Pb2ZrTiO6 (P4mm) by r2SCAN => theoretical smallest direct gap 2.786 eV
α-MnS (Fm-3m) by PBE (remark: not the ground state) => net moment 2.2 μB/atom
Si2GeO6 (C222), -2% biaxial strain in the (010) plane by PBE+D3(BJ) => mean electron mass 0.55 m_e
wurtzite AlSb (P63mc), +1.2% biaxial strain in the (11-20) plane by PBEsol => energy relative to the unstrained cell 2.809 meV/atom, mean in-plane stress, positive in tension 1.266 GPa
GaIn2BAs4 (Cm), at 4 GPa by PBE => density of states within about 0.2 eV of the Fermi level 0.082 states/eV per atom
B20 CoSi (P213) by SevenNet-l3i5 (machine-learned potential) => volume 11 Å³/atom
GeSe, two-dimensional structure, +1.6% uniaxial strain in its plane, at right angles to a shortest lattice vector by LAK => energy relative to the unstrained cell 1.602 meV/atom, uniaxial stress, positive in tension 0.544 N/m
Y2InGaO6 (R3) by HSE06@PBE => theoretical smallest direct gap 4.632 eV